DFT results

Formula	Space group	Case	Theory	Remark	Result
wurtzite GaN	-	As$_{\mathrm{N}}$-P$_{\mathrm{N}}$, charge 0, atom: Ga with 2 N at 1.91 Å, 1 P at 2.20 Å and 1 As at 2.25 Å, 2.2 Å from the defect	HSE06 ΔSCF on r²SCAN geometries	such values missed their lab check, which had only other elements	Ga 2p XPS chemical shift relative to the defect-free host -0.33 eV
an isolated pair of neutral Hf and Bi atoms	-	lowest electronic state found, relative to the separate atoms	scalar-relativistic Hartree-Fock	not checked against measurements	V(r = 1 Å) 352.6 eV; V(r = 1.1 Å) 229.4 eV
fluorine adatom layer on the aluminum-terminated Al$_{3}$Ta(110) surface	-	1.4 nm² cell	RPBE//rev-vdW-DF2	not checked against measurements; the surface itself rearranges	mean energy of formation per adsorbate from F$_{2}$(g) at 10.8 per nm² -4.05 eV
unsupported ($\bar{1}$11) nanosheet comprising 6 cationic layers of m-HfO$_{2}$ (P21/c)	-	bare, doped with 2 In for Hf and 1 O vacancy per 44 Å² cell, dopants in the second cation layer	LDA on r²SCAN+rVV10 geometries	not checked against measurements	solution energy (taking up bixbyite In2O3 and giving off monoclinic HfO2) 0.991 eV per In; doping-induced change in the vacuum level difference (dopant-side surface minus opposite surface) 0.06 eV
Ru	P63/mmc	Cu migration by the vacancy mechanism, on Ru's site, paired with a vacancy of Ru	r2SCAN	not checked against measurements	migration energy for three-dimensional diffusion 2.09 eV; highest saddle-point energy for solute jumps, relative to the most stable solute–vacancy pair 1.27 eV; E$_{b}$(solute–vacancy), with E$_{b}$ > 0 for attraction 0.23 eV
a 6-atom Sn cluster on bare α-Al2O3(0001)	-	lowest form found, unreacted with the surface	HSE06+D3(BJ)//r²SCAN+rVV10	the same calculation in r2SCAN+rVV10 missed its lab check	binding energy per atom relative to isolated adatoms (positive = bound) 1.24 eV; average binding energy per atom of the supported cluster, free-atom reference (positive = bound) 3.17 eV; energy required to break up into separate 4- and 2-atom clusters on the surface 1.78 eV
Si–N bond cleavage in Si(OH)$_{3}$-NHCH$_{3}$ (a cluster model of SiCN) by OH⁻ in aqueous solution	-	3 further explicit waters, etchant at 1 mol/L, associative path	r²SCAN-D4/SMD//B3LYP-D4	this method missed its lab check; the change with temperature is unreliable; ωB97M-V's Si-N barriers are far below those from measured etch rates	log₁₀(k$_{TST}$/s⁻¹) per bond (80 °C, [etchant] = 1 M) 5.2
α-quartz SiO$_{2}$	-	C$_{\mathrm{i}}$, net spin 0 μB at charge +2 and 1 μB at charge +1	DD-r²SCAN	the same atoms are lower as another defect; one charge is never the lowest (negative U)	configuration-coordinate difference ΔQ between the q = +2 and q = +1 equilibrium geometries 9.28 amu^½ Å; maximum atomic displacement between charge states +2 and +1 1.17 Å
polar orthorhombic (Pca21) Hf0.5Zr0.5O2 with Al on 6.25% of the cation sites and W on 3.12% of the cation sites	-	stress-free, one quasi-random Zr15Hf14Al2WO64 cell	PBEsol	-	one third of the trace of the static dielectric tensor at fixed strain 25.5; static dielectric constant for E ∥ a (long axis), clamped cell 20.9; static relative permittivity ε$_{r}$ along the b axis at constant strain 28.2; κ along the polar axis c (static, fixed strain) 27.5
rearranged form of amorphous Si3N4 with NH2 and NH	-	recoil ejection of Si(NH2) from the surface, kick along the outward normal to the group Si(NH2) as a whole, which has 3 Si-N bonds to the surface and whose Si lies 2.25 Å below the highest atom, 1.16 nm² cell at 0 K	r²SCAN molecular dynamics	not checked against measurements; a learned potential made the glass; the threshold for a recoil of one of its atoms alone could be quite different	threshold recoil energy (at which the Si leaves as Si(NH)(NH2)) 14.8 eV
silicon (110) surface, fully hydrogen-terminated with one H per top Si atom, after adsorbing 0.8 HF per nm²	-	1.25 nm² cell	r²SCAN+rVV10	a rebuilt layer, which a real surface needn't reach	mean QTAIM (Bader) atomic charge in the starting surface, surface Si subsequently bonded to 1 added F 0.67 e; average Bader charge on surface Si atoms with 1 added F, after surface modification 1.53 e; mean Si–Si back-bond length before modification, for back bonds that stay intact, surface Si bonded to 1 of the added F 2.344 Å; average length of the unbroken Si–Si back bonds after surface modification, for surface Si atoms with 1 added F attached 2.369 Å
wurtzite Al$_{0.67}$Sc$_{0.33}$N with substitutional Be (2.08% of cations) and substitutional O (2.08% of anions)	-	stress-free, one quasi-random Al31Sc16BeN47O cell	r²SCAN+rVV10	-	cell volume normalized per cation site 22.94 Å^3; ratio of the c to the a lattice parameter 1.529; u$_{avg}$ (wurtzite internal parameter) 0.3946